r2SCAN+rVV10 gives a tetragonal RbN<sub>3</sub> (001)/cubic CdSe (100) stack a work per unit area to separate the interface into two free surfaces of 0.831 J m-2, a shortest distance across the interface of 2.32 Å and a dipole-induced potential shift at the interface of -0.896 eV.
r2SCAN+rVV10 predicts that a cubic CaF<sub>2</sub> (111)/rhombohedral RbDyO<sub>2</sub> (10-14) stack has a work per unit area to separate the interface into two free surfaces of 0.630 J m-2, a shortest distance across the interface of 2.39 Å and a dipole-induced potential shift at the interface of 1.28 eV.
r2SCAN+rVV10 predicts that a cubic PbF<sub>2</sub> (111)/rhombohedral Ge<sub>4</sub>As<sub>2</sub>Te<sub>7</sub> (0001) stack has a work per unit area to separate the interface into two free surfaces of 0.349 J m-2, a shortest distance across the interface of 3.44 Å and a dipole-induced potential shift at the interface of -0.0799 eV.
r2SCAN+rVV10 gives a hexagonal Co (0001)/hexagonal ZnO (0001)B stack, fit 2 (remark: this method failed a lab check: work of separation) a work per unit area to separate the interface into two free surfaces of 2.12 J m-2.
r2SCAN+rVV10 gives a tetragonal Mo<sub>3</sub>B<sub>2</sub> (100)/rhombohedral Ba<sub>3</sub>As<sub>2</sub>O<sub>8</sub> (01-12) stack (remark: this method failed a lab check: work of separation) a work per unit area to separate the interface into two free surfaces of 1.49 J m-2.
r2SCAN+rVV10 gives a trigonal Mg<sub>3</sub>Sb<sub>2</sub> (10-11)/trigonal B<sub>2</sub>O<sub>3</sub> (01-11) stack a work per unit area to separate the interface into two free surfaces of 0.515 J m-2, a shortest distance across the interface of 2.02 Å and a dipole-induced potential shift at the interface of 0.130 eV.
r2SCAN+rVV10 gives a cubic PbSe (110)/cubic ZnTe (110) stack a work per unit area to separate the interface into two free surfaces of 0.784 J m-2, a shortest distance across the interface of 2.46 Å and a dipole-induced potential shift at the interface of -0.588 eV.
r2SCAN+rVV10 gives Fm-3m LiF(100) on I4/mcm AgAuF4(100) a work per unit area to separate the interface into two free surfaces of 0.439 J m-2, a shortest distance across the interface of 2.04 Å and a dipole-induced potential shift at the interface of -0.606 eV.
r2SCAN+rVV10 gives Fm-3m CaO(100) on I4/mmm CaO2(001), fit 2 a work per unit area to separate the interface into two free surfaces of 0.510 J m-2, a shortest distance across the interface of 2.44 Å and a dipole-induced potential shift at the interface of -0.316 eV.
r2SCAN+rVV10 predicts that an orthorhombic KO (111)/orthorhombic RbO (011) stack has a work per unit area to separate the interface into two free surfaces of 0.372 J m-2, a shortest distance across the interface of 2.58 Å and a dipole-induced potential shift at the interface of -0.00803 eV.
r2SCAN+rVV10 gives a cubic Cr (110)/cubic SrS (100) stack, fit 2 (remark: this method failed a lab check: work of separation) a work per unit area to separate the interface into two free surfaces of 1.22 J m-2.
r2SCAN+rVV10 gives R-3m Al4C3(0001) on P63/mmc Al5C3N(0001) a work per unit area to separate the interface into two free surfaces of 2.79 J m-2, a shortest distance across the interface of 2.16 Å and a dipole-induced potential shift at the interface of -0.0328 eV.
r2SCAN+rVV10 predicts that a hexagonal Nb<sub>2</sub>AlC (0001)/hexagonal GaN (0001)A stack, fit 2 (remark: this method failed a lab check: work of separation) has a work per unit area to separate the interface into two free surfaces of 4.80 J m-2.
r2SCAN+rVV10 predicts that P212121 Ag2SiO3(001) on Fd-3m Si(110) has a work per unit area to separate the interface into two free surfaces of 2.79 J m-2, a shortest distance across the interface of 1.66 Å and a dipole-induced potential shift at the interface of -0.936 eV.
r2SCAN+rVV10 gives an orthorhombic Cd<sub>2</sub>GeAs<sub>4</sub> (100)/trigonal SrMg<sub>2</sub>As<sub>2</sub> (0001) stack a work per unit area to separate the interface into two free surfaces of 0.711 J m-2, a shortest distance across the interface of 2.61 Å and a dipole-induced potential shift at the interface of 1.47 eV.
r2SCAN+rVV10 gives a rhombohedral Ba<sub>3</sub>P<sub>2</sub>O<sub>8</sub> (0001)/rhombohedral Sr<sub>3</sub>P<sub>2</sub>O<sub>8</sub> (0001) stack a work per unit area to separate the interface into two free surfaces of 1.38 J m-2, a shortest distance across the interface of 2.75 Å and a dipole-induced potential shift at the interface of -0.385 eV.